First-principles data

Q: What does r2SCAN meta-GGA give for SrIrF6 (C2/m)?
A: The iridium 5d occupation number per atom is 6.4, the occupied Ir 5d band centre relative to the VBM is -3.26 eV, the fluorine 2p occupation number per atom is 5.6 and the occupied F 2p band centre relative to the VBM is -4.57 eV.

Q: What does r2SCAN meta-GGA give for KAg5F8 (P1)?
A: The electron DOS effective mass is 11 m_0, the effective conduction band density of states (300 K) is 9e+20 per cm³, the energy separation to the next conduction band of the same spin is 0.06 eV, the hole effective mass is 3.6 m_0, the hole density-of-states effective mass is 4.8 m_0 and the effective density of states for holes at T = 300 K is 2.7e+20 per cm³.

Q: What does r2SCAN meta-GGA give for Ti4Fe3Co2 intermetallic (P-3m1)?
A: The main component Vzz of the EFG tensor at Co is -0.82 ×10²¹ V/m², the EFG asymmetry parameter η at the Co site is 0.00, the Co quadrupolar coupling constant CQ (absolute value) is 8.34 MHz and the highest zero-field quadrupole resonance frequency of the Co nuclei is 1.79 MHz.

Q: What does r2SCAN meta-GGA give for Mn2Rh5ZnB2 (manganese rhodium zinc boride) (P4/mbm)?
A: The Bader partial charge averaged over Mn sites is 0.97 e, the Bader partial charge averaged over Rh sites is -0.48 e, the Bader partial charge averaged over Zn sites is 0.32 e and the Bader partial charge averaged over B sites is 0.07 e.